formula, space group, system, functional, remark, formation energy [eV atom⁻¹]
As5P3, "P1, triclinic", "P1 chemical order, 58% hetero-pairs", vdW-DF-cx, doubtful: it includes the strain energy of another functional's geometry, 0.06
MnCo6, "C2/m, monoclinic", -, HSE06, doubtful: it includes the strain energy of another functional's geometry, -0.01
HfTi2C2, "P6_3/mmc, hexagonal", -, MACE-MPA-0 (machine-learned potential), -, -0.75
Y4ZrN5, "I4/m, tetragonal", -, r2SCAN+SOC, -, -1.98
PbSiP2, "I-42d, tetragonal", -, PBEsol, -, -0.03
CoCu3In4, "P4/mmm, tetragonal", -, MACE-MPA-0 (machine-learned potential), doubtful: it relaxed to a cell whose proportions differ from the given one's by over 8%, 0.13
LuCoF5, C2/c, -, SOGGA, doubtful: it includes the strain energy of another functional's geometry, -2.92
CrMo2SiN2, P4mm, -, WC, doubtful: it includes the strain energy of another functional's geometry, -0.32
Cd3Be2SSe4, "R3m, rhombohedral", -, MACE-MPA-0 (machine-learned potential), -, -0.60
Zn4S2SeTe, Pm, -, r2SCAN, -, -0.79
MgBeZn4S6, "Cm, monoclinic", -, HSE06, -, -1.06
La2NBr2, "P-3m1, trigonal", -, r2SCAN+D3(BJ), -, -2.07
TaMo, "C2/m, monoclinic", -, PBEsol, -, -0.16
Ru5Ir, "Cmmm, orthorhombic", -, RPA@PBEsol, doubtful: it includes the strain energy of another functional's geometry, 0.06
MgPb2SnS4, "C2/m, monoclinic", -, LDA, doubtful: it includes the strain energy of another functional's geometry, -0.80
Cr4AlN3, "P6_3/mmc, hexagonal", -, r2SCAN, -, -0.56
HgGaBr4, "P-1, triclinic", -, rev-vdW-DF2, -, -0.90
CuPd5Cd2, I4/mmm, -, SevenNet-l3i5 (machine-learned potential), -, -0.25
HfZr2PtSe8, "C2/m, monoclinic", -, PET-OMat-S+D3(BJ) (machine-learned potential), -, -1.03
Hf4Te5S3, Cm, -, LDA, doubtful: it includes the strain energy of another functional's geometry, -1.11
In2Al5As4Sb3, "R3m, rhombohedral", -, r2SCAN, -, -0.38
TaW3S5Te3, "P3m1, trigonal", -, HSE06+D3(BJ), doubtful: it includes the strain energy of another functional's geometry, -0.67
K2CN2, C2/m, -, r2SCAN, -, -0.62
RuAlCo, "Pmm2, orthorhombic", -, PBEsol, not the ground state, -0.33